Calculated properties

Compound  Space group  System  Method  First bright exciton energy (based on the HSE06 gap) [eV]
CdSb2O6  P-31m  gap: HSE06  the Bethe-Salpeter equation (on r2SCAN's bands, from HSE06's gap)  3.60